hydroxylated monoclinic HfO2(-111), with 2.3 terminal OH and 2.3 bridging OH per nm², C atom (in C8H21HfN2O; bonded to 3 H and C; one of 4 alike) of the adsorbed product of the step O-Hf(NEt2)3* + H2O → O-Hf(NEt2)2(OH)* + HNEt2 (earlier: Hf(NEt2)4 binds at O-H and loses NEt2 as HNEt2), coverage 0.76 per nm² / HSE06 ΔSCF on r2SCAN+rVV10 geometries (remark: its lab check passed, but had no case like this; the product may have lower forms) / core-level C 1s binding energy (from the vacuum level of the adsorbate-free surface, calibrated to one measured line) 289.73 eV
ordered Hf₀.₅Zr₀.₅O₂ (Pc), missing O atom (V(O)), polar orthorhombic phase, Hf and Zr in alternate (001) planes, charge +1, spin 1/2, on the O site with 1 Hf and 2 Zr at a mean 2.11 Å, about C1 symmetry, nucleus: Hf with 7 O at 2.04 to 2.27 Å, 6.48 Å from the atom with the most spin / r2SCAN on HSE06 geometries (remark: the isotropic part lacks core polarization) / isotropic ¹⁷⁷Hf hyperfine coupling a 15.2 MHz / axial ¹⁷⁷Hf hyperfine coupling b (A∥ = a + 2b) 0.48 MHz
B-doped wurtzite Ga₀.₇₅Sc₀.₂₅N with B on 4.17% of cation sites, stress-free, one quasi-random Ga34Sc12B2N48 cell, uniform polarization reversal through the layered hexagonal structure / HSE06 on r2SCAN+rVV10 geometries (remark: not checked against measurements) / switching barrier 257.1 meV per formula unit
CF₃ adsorbed on TiN(111) terminated by a NH monolayer that continues the N sublattice, coverage 1.08 per nm², intact / r2SCAN+rVV10 (remark: an idealized termination; a bond of the surface opens) / deformation energy of the surface 1.75 eV / deformation energy of the adsorbate 0.69 eV / interaction energy of the deformed adsorbate and surface -4.86 eV / nonlocal dispersion term of the adsorption energy -0.28 eV / zero-point energy change on adsorption 0.06 eV / highest harmonic wavenumber of the adsorbate 1253 cm-1
OH-terminated amorphous SiO₂ (4.1 OH nm⁻²), reaction O-H* + Hf(NMe2)4 → O-Hf(NMe2)3* + HNMe2 (Hf(NMe2)4 = tetrakis(dimethylamido)hafnium) at a full inhibitor layer of acetic acid (bound by AcOH + OH* → C2H3O2* + H2O; 3.4 per nm²), 1.45 nm² cell / optB88-vdW//r2SCAN+rVV10 (remark: not checked against measurements; one patch of a glass that a learned potential made; the slab has a lower form) / reaction energy (from the separated reactants to the adsorbed products) -1.48 eV / reaction energy (from the separated reactants to the separated products) -1.17 eV
silicon vacancy near the interface between SiO₂ and Si₀.₇₅Ge₀.₂₅(110) strained to the Si lattice, 4.5 Å into the Si0.75Ge0.25 from interface 2, at a site bonded to 1 Ge + 3 Si / r2SCAN (remark: one site in one model; shallow levels aren't counted; a broken-symmetry spin state) / stable charge with the Fermi level at the VBM of Si0.75Ge0.25 0.00 e / stable charge with the Fermi level at the CBM of Si0.75Ge0.25 -1 e
gas-phase reaction TeMeBr → TeMe + Br / CCSD(T)//PBE0-D3(BJ) (remark: spin-orbit coupling is treated only roughly) / bond dissociation enthalpy at 298 K 208.1 kJ/mol
solution reaction NH₂OH + Ta(O)(OH)₂(OTa(O)(OH)₂) → Ta(O)(OH)₂(ONH₂) + Ta(O)(OH)₃ (solvent: water), undissociated molecules at 1 mol/L in pure water, no explicit solvent / DLPNO-CCSD(T)/CBS//B3LYP-D4 plus ωB97M-V/SMD solvation (remark: checked against only a few measurements) / Gibbs energy of reaction at 25 °C -8.4 kJ/mol
4H-SiC (P6₃mc), Ti-for-Si substitution (Ti(Si)), 4H polytype, charge -1, spin 1/2, on the quasi-cubic site of Si, about C1 symmetry, nucleus: Si with 4 C at 1.84 to 1.91 Å, 3.02 Å from the atom with the most spin / HSE06 (remark: not fully relaxed; sensitive to the k-mesh; rough, as it's sensitive to the k-mesh; the isotropic part lacks core polarization) / isotropic ²⁹Si hyperfine coupling a -42.1 MHz / axial ²⁹Si hyperfine coupling b (A∥ = a + 2b) -1.08 MHz
gas-phase reaction Al(CH3CH(CH3)O)(CH3)2 → AlH(CH3)2 + CH3C(CH3)O / ωB97M(2)//PBE0-D3(BJ) (remark: the same calculation in ωB97M-V missed its lab check on main-group barriers; the saddle lies below the separated products) / activation enthalpy at 298 K (one step) 137.3 kJ/mol
*SiH₃ → *SiH₂ + *H on the Ni/Si-terminated NiSi(111) facet / rev-vdW-DF2 (remark: not checked against measurements) / reaction energy (each species adsorbed separately) -0.44 eV
β-ZrF4(-111), reaction Zr* + pyridine(g) → Zr(py)* (py = pyridine) at a top Zr atom (originally bonded to 6 F), 1.80 nm² cell / RPBE//r2SCAN+rVV10 (remark: not checked against measurements; a state may be metastable) / reaction energy of the ligand's uptake -0.34 eV
gas-phase dissociative electron attachment e⁻ + GeMe(NH2) → Ge(NH2)⁻ + CH3 / CCSD(T)//ωB97X-D3(BJ) (remark: not checked against measurements) / thermochemical threshold energy at 0 K 2.51 eV
a-Al₂O₃, reaction Al-O + NH3 → Al-NH2 + H-O of one molecule with one Al-O bond, at one 1.88 Å bond picked for a low transition state, with the attacked Al bonded to 5 O, and the leaving O to 3 Al at angles of 94° and 131° to the bond, with the molecule beside it, before it reacts / r2SCAN+rVV10 (remark: a learned potential made the glass; other bonds change too) / Bader charge of the attacked Al 2.51 e / Bader charge of the leaving O -1.66 e / Bader charge of the molecule's N -1.46 e / Bader charge of the transferred H 0.45 e
HCOOH* dissociation into HCO* and OH* on Rh(111) with 9.9 preadsorbed CO per nm², 1.01 nm² cell / r2SCAN+rVV10//rev-vdW-DF2 (remark: the same calculation in rev-vdW-DF2 missed its lab check on clean surfaces' barriers; the barrier may be too high, as the path starts above the reactants' lowest state; the slab's lower magnetic state isn't used) / activation barrier from the adsorbed reactant 1.41 eV / reverse activation barrier from the separately adsorbed products 0.83 eV / energy of the transition state relative to the gas-phase reactant 0.24 eV
amorphous InGaZnO₄, O atom (bonded to 1 In, 2 Ga and 1 Zn; 2.93 Å from the defect) at an O vacancy holding two H (charge +2; as one H on metal and a hydroxyl; the missing O was bonded to 2 Ga and 1 Zn; nearest metals Ga at 1.8 Å, Ga at 1.9 Å, Zn at 2.5 Å, Zn at 3.9 Å and Ga at 3.9 Å) / r2SCAN (remark: such values missed their lab check; a learned potential made the glass) / quadrupole coupling C_Q of ¹⁷O 3.11 MHz / field-gradient asymmetry η 0.69